Within DFT-r2SCAN, In2HgF2 in No. 139 is found to have a computed band gap with spin-orbit coupling of 0.00 eV. Within DFT-r2SCAN, SnAg2SrSi in No. 107 is found to have a computed band gap with spin-orbit coupling of 0.00 eV. Within DFT-r2SCAN, BiPd4Sr2Sb3 in No. 115 is found to have a computed band gap with spin-orbit coupling of 0.00 eV. Within DFT-r2SCAN, SnGa2Ba2 in No. 12 is found to have a computed band gap with spin-orbit coupling of 0.00 eV. Tl3AgMn2Br9 in P-3m1 was studied in r2SCAN+U+rVV10, where its computed band gap with spin-orbit coupling equals 0.00 eV. SnAlIn in No. 216 was studied in DFT-HSE06, where its computed band gap with spin-orbit coupling equals 0.00 eV. Rh3CoNa4O8 in No. 166 was studied in DFT-HSE06, where its computed band gap with spin-orbit coupling equals 3.02 eV. Within DFT-r2SCAN, PtTaTi2 in No. 40 is found to have a computed band gap with spin-orbit coupling of 0.00 eV. Hf4ZnN2S in No. 187 was studied in DFT-HSE06, where its computed band gap with spin-orbit coupling equals 0.00 eV. Within r2SCAN+rVV10, NaSn5Br12 in C2/m is found to have a computed band gap with spin-orbit coupling of 0.00 eV. Within DFT-HSE06, Zn3FrF9 in No. 191 is found to have a computed band gap with spin-orbit coupling of 0.00 eV. Within r2SCAN+rVV10, AuY5Te4 in No. 87 is found to have a computed band gap with spin-orbit coupling of 0.00 eV. PtNb2N in No. 63 was studied in DFT-r2SCAN, where its computed band gap with spin-orbit coupling equals 0.00 eV. TaHS in No. 164 was studied in DFT-HSE06, where its computed band gap with spin-orbit coupling equals 0.00 eV. SnZrSe4 in No. 31 was studied in r2SCAN+rVV10, where its computed band gap with spin-orbit coupling equals 0.00 eV. Within DFT-HSE06, Sn3MnBa4O12 in No. 229 is found to have a computed band gap with spin-orbit coupling of 2.65 eV. PaPd2Na2S4 in No. 12 was studied in DFT-r2SCAN, where its computed band gap with spin-orbit coupling equals 0.00 eV. Within DFT-r2SCAN, Sn4Au2Ba in No. 136 is found to have a computed band gap with spin-orbit coupling of 0.00 eV. Within DFT-r2SCAN, InIr5Sc4 in No. 123 is found to have a computed band gap with spin-orbit coupling of 0.00 eV. Within r2SCAN+rVV10, Bi4SnSc5 in No. 87 is found to have a computed band gap with spin-orbit coupling of 0.00 eV. Pd4CuAu in P4/mmm was studied in DFT-r2SCAN, where its computed band gap with spin-orbit coupling equals 0.00 eV. Within DFT-r2SCAN, Ir5LaSi2 in No. 71 is found to have a computed band gap with spin-orbit coupling of 0.00 eV. Within DFT-HSE06, Ag2TeSe2 in No. 12 is found to have a computed band gap with spin-orbit coupling of 0.00 eV. PtRh2Ru in No. 139 was studied in DFT-r2SCAN, where its computed band gap with spin-orbit coupling equals 0.00 eV.